Simulation summary

## SnWMoSe5S (Cm)
PET-OMat-S (machine-learned potential) results
remark: doubtful: it includes the strain energy of another functional's geometry
energy relative to the composition-weighted average of SnWMoS6 and SnWMoSe6 in their Cm forms: -10.06 meV/atom

## MoWSnSe3S3 (Cm, monoclinic)
DFT (LDA) results
remark: doubtful: it includes the strain energy of another functional's geometry
energy relative to the composition-weighted average of SnWMoS6 and SnWMoSe6 in their Cm forms: 5.384 meV/atom